DFT results

formula & system & method & remark & result \\
\hline
a-InGaZnO4 obtained at a quenching rate of 270 K ps⁻¹ & O atom (bonded to 2 In and 2 Zn; 2.40 Å from the defect) at interstitial H (charge -1; as H on metal; nearest metals Ga at 1.8 Å, Zn at 1.8 Å, Zn at 2.0 Å, Ga at 2.7 Å and In at 3.5 Å) & HSE06 on r2SCAN geometries & such values missed their lab check; a learned potential made the glass; usually not the lowest form at this charge & ¹⁷O C_Q 1.86 MHz \\
non-crystalline In–Ga–Zn oxide with [In]:[Ga]:[Zn] = 5:1:3 & O atom (bonded to 3 In and 1 Zn; 3.18 Å from the defect) at an O vacancy (charge 0; the missing O was bonded to 3 In and 1 Zn; nearest metals In at 1.7 Å, In at 1.8 Å, In at 2.7 Å, Zn at 2.7 Å and In at 3.6 Å) & r²SCAN & such values missed their lab check; a learned potential made the glass & ¹⁷O C_Q 3.26 MHz; quadrupole asymmetry parameter η 0.13 \\
non-crystalline In–Ga–Zn oxide with [In]:[Ga]:[Zn] = 4:2:3 & O atom (bonded to 2 In and 1 Zn; to 3 In and 1 Zn without the defect; 2.52 Å from the defect) at an O vacancy holding two H (charge +2; as one H on metal and a hydroxyl; the missing O was bonded to 1 In, 1 Ga and 2 Zn; nearest metals Ga at 1.8 Å, Zn at 2.1 Å, In at 2.5 Å, Zn at 2.9 Å and Zn at 3.5 Å) & HSE06 on r2SCAN geometries & such values missed their lab check; a learned potential made the glass & ¹⁷O C_Q 5.14 MHz \\
non-crystalline In–Ga–Zn oxide with [In]:[Ga]:[Zn] = 2:2:1 & O atom (bonded to 3 In; 3.07 Å from the defect) at interstitial H (charge +1; as a hydroxyl; nearest metals Ga at 2.4 Å, In at 2.6 Å, In at 2.7 Å, In at 3.0 Å and Ga at 3.3 Å) & r²SCAN & such values missed their lab check; a learned potential made the glass; includes a lasting rearrangement of the glass & ¹⁷O C_Q -3.36 MHz; quadrupole asymmetry parameter η 0.78 \\
non-crystalline In–Ga–Zn oxide with [In]:[Ga]:[Zn] = 1:3:2 & O atom (bonded to 2 Ga and 1 Zn; 2.53 Å from the defect) at an O vacancy holding one H (charge -1; as H on metal; the missing O was bonded to 3 Ga; nearest metals Ga at 1.6 Å, Ga at 1.8 Å, Ga at 2.1 Å, Ga at 3.4 Å and Ga at 3.6 Å) & LAK on r2SCAN geometries & such values missed their lab check; a learned potential made the glass; metals trap two of the electrons, and in HSE06 such forms are almost never as stable as charge +1 & ¹⁷O C_Q 5.88 MHz \\
amorphous form of In2O3 & O atom (bonded to 4 In at 2.18 to 2.34 Å), defect-free, melt-quenched sample 3 & r²SCAN & such values missed their lab check; a learned potential made the glass & ¹⁷O C_Q 1.99 MHz; quadrupole asymmetry parameter η 0.43 \\
amorphous In-Zn-O with In:Zn = 1:3 & O atom (bonded to 2 In and 2 Zn at 1.99 to 2.26 Å), defect-free, melt-quenched sample 3 & r²SCAN & such values missed their lab check; a learned potential made the glass & ¹⁷O C_Q 3.06 MHz; quadrupole asymmetry parameter η 0.76 \\
non-crystalline In–Ga–Zn oxide with [In]:[Ga]:[Zn] = 1:2:1 & O atom (bonded to 2 In and 1 Ga; 2.63 Å from the defect) at interstitial H (charge -1; as H on metal; nearest metals Zn at 1.6 Å, In at 1.9 Å, Ga at 2.8 Å, In at 2.9 Å and In at 2.9 Å) & r²SCAN & such values missed their lab check; a learned potential made the glass; usually not the lowest form at this charge & ¹⁷O C_Q 3.66 MHz; quadrupole asymmetry parameter η 0.44 \\
non-crystalline In–Ga–Zn oxide with [In]:[Ga]:[Zn] = 2:1:1 & O atom (bonded to 1 In, 1 Ga and 1 Zn at 1.84 to 2.14 Å), defect-free, melt-quenched sample 3 & LAK on r2SCAN geometries & such values missed their lab check; a learned potential made the glass & ¹⁷O C_Q -3.34 MHz \\
amorphous In-Ga-O with In:Ga = 1:1 & O atom (bonded to 1 In and 2 Ga at 1.80 to 2.05 Å), defect-free, melt-quenched sample 1 & HSE06 on r2SCAN geometries & such values missed their lab check; a learned potential made the glass & ¹⁷O C_Q 5.97 MHz \\
amorphous In-Zn-O with In:Zn = 1:1 & O atom (bonded to 2 In and 1 Zn; 3.65 Å from the defect) at interstitial H (charge -1; as a hydroxyl; nearest metals In at 2.6 Å, Zn at 2.6 Å, In at 2.6 Å, Zn at 2.7 Å and In at 2.9 Å) & LAK on r2SCAN geometries & such values missed their lab check; a learned potential made the glass; it may ionize in a larger cell; metals trap two of the electrons, and in HSE06 such forms are almost never as stable as charge +1; the sign means little, as η is near 1 & ¹⁷O C_Q -5.62 MHz \\
amorphous form of Ga2O3 & O atom (bonded to 3 Ga at 1.83 to 1.92 Å), defect-free, melt-quenched sample 3 & r2SCAN with semicore states & such values missed their lab check; a learned potential made the glass & ¹⁷O C_Q 5.36 MHz \\
non-crystalline In–Ga–Zn oxide with [In]:[Ga]:[Zn] = 1:1:2 & O atom (bonded to 1 Ga and 2 Zn; 3.97 Å from the defect) at interstitial H (charge +1; as a hydroxyl; nearest metals Ga at 2.4 Å, Zn at 2.6 Å, Zn at 2.8 Å, Ga at 2.8 Å and In at 3.0 Å) & r²SCAN & such values missed their lab check; a learned potential made the glass & ¹⁷O C_Q 4.14 MHz; quadrupole asymmetry parameter η 0.44 \\
amorphous In-Ga-Zn oxide (In:Ga:Zn = 4:1:1) & O atom (neighbours Ga at 1.87 Å (which has 5 O), In at 2.08 Å (6 O), In at 2.14 Å (5 O); 2.56 Å from the defect) at an O vacancy (charge 0; the missing O was bonded to 3 In and 1 Zn; nearest metals In at 1.7 Å, In at 2.1 Å, Zn at 2.3 Å, In at 2.4 Å and Zn at 3.3 Å) & HSE06 on r2SCAN geometries & such values missed their lab check; a learned potential made the glass; it may ionize in a larger cell & ¹⁷O C_Q 5.00 MHz; quadrupole asymmetry parameter η 0.74 \\
amorphous In-Ga-Zn oxide (In:Ga:Zn = 3:1:2) & O atom (bonded to 1 In, 1 Ga and 1 Zn at 1.80 to 2.12 Å), defect-free, quenched sample 7 & LAK on r2SCAN geometries & such values missed their lab check; a learned potential made the glass & ¹⁷O C_Q 4.58 MHz \\
amorphous In-Zn oxide (In:Zn = 1:5) & O atom (bonded to 4 Zn; 3.27 Å from the defect) (the higher in coupling of 2 such) at an O vacancy (charge +2; the missing O was bonded to 4 Zn; nearest metals Zn at 1.9 Å, Zn at 2.3 Å, Zn at 2.3 Å, Zn at 2.6 Å and Zn at 3.1 Å) & HSE06 on r2SCAN geometries & such values missed their lab check; a learned potential made the glass & ¹⁷O C_Q -1.47 MHz \\
amorphous In-Ga-Zn oxide (In:Ga:Zn = 1:3:6) & O atom (bonded to 2 In and 2 Zn; 3.16 Å from the defect) at an O vacancy (charge 0; the missing O was bonded to 2 In, 1 Ga and 1 Zn; nearest metals Zn at 1.8 Å, In at 1.8 Å, Ga at 2.3 Å, In at 2.6 Å and Zn at 3.3 Å) & r²SCAN & such values missed their lab check; a learned potential made the glass; it may ionize in a larger cell & ¹⁷O C_Q -1.22 MHz; quadrupole asymmetry parameter η 0.33 \\
non-crystalline In–Ga–Zn oxide with [In]:[Ga]:[Zn] = 2:1:2 & O atom (bonded to 1 In, 2 Ga and 1 Zn; to 2 Ga and 1 Zn without the defect; 2.87 Å from the defect) at an O vacancy holding one H (charge -1; as H on metal; the missing O was bonded to 3 In and 1 Ga; nearest metals Ga at 1.6 Å, In at 2.2 Å, In at 2.4 Å, In at 2.5 Å and Ga at 3.4 Å) & HSE06 on r2SCAN geometries & such values missed their lab check; a learned potential made the glass; it may ionize in a larger cell; metals trap two of the electrons, and in HSE06 such forms are almost never as stable as charge +1; includes a lasting rearrangement of the glass & ¹⁷O C_Q 3.76 MHz \\